Computed values

| Crystal | Case | Theory | Remark | net Bader charge on Al in the ground state [e] | Defect-induced change in the Bader charge on aluminum [e] |
|---|---|---|---|---|---|
| α-Al₂O₃ | (v(O) + v(O)) complex, charge -2, atom: Al with 3 O at 1.92 to 2.16 Å and 1 Al at 2.40 Å, 1.3 Å from the defect | DFT-r2SCAN | leaves out electrons in basins with no nucleus | 1.95 | -0.56 |